{"formula": "BaMg₂As₂(0001) (P-3m1)/MoSe₂(0001) (P6₃/mmc)", "xc": "r²SCAN+rVV10 with HSE06 band edges", "E_v(BaMg₂As₂) - E_v(MoSe₂) [eV]": 0.963, "E_c(BaMg₂As₂) - E_c(MoSe₂) [eV]": 1.14}
{"formula": "MgS(100) (Fm-3m)/MoTe₂(0001) (P6₃/mmc)", "xc": "r²SCAN+rVV10", "interfacial work of separation [J/m2]": 0.302, "minimum atom–atom distance between film and substrate [angstrom]": 3.54, "interfacial dipole shift [eV]": 0.0465}
{"formula": "MgHgSe2", "sg": "Pmn21", "xc": "r2SCAN", "magnetic moment [Bohr magnetons per atom]": 0.00}
{"formula": "MnFe₂Sn₃", "sg": "Cmmm", "xc": "r2SCAN", "MCIA on InP(001) (mismatch ≤ 2%) [Å²]": 244, "epitaxial strain on InP(001) (best simple match) [%]": 9.7}
{"formula": "MoP(10-10) (P-6m2)/ZnF₂(110) (P4₂/mnm)", "xc": "r²SCAN+rVV10", "minimum atom–atom distance between film and substrate [angstrom]": 1.88, "interfacial dipole shift [eV]": -0.219}
{"formula": "Ti₃AlC₂(0001) (P6₃/mmc)/HfTe₂(0001) (P-3m1)", "xc": "r²SCAN+rVV10", "interfacial work of separation [J/m2]": 1.84, "minimum atom–atom distance between film and substrate [angstrom]": 2.70, "contact potential difference V_CPD [eV]": 0.0107}
{"formula": "Ta₂Si(211) (I4/mcm)/LaTe(100) (Fm-3m)", "xc": "r²SCAN+rVV10", "interfacial work of separation [J/m2]": 1.81, "minimum atom–atom distance between film and substrate [angstrom]": 2.82, "contact potential difference V_CPD [eV]": 1.71}
{"formula": "MgCdO2", "sg": "R-3m", "xc": "G0W0 with spin-orbit coupling", "calculated bandgap energy [eV]": 3.41}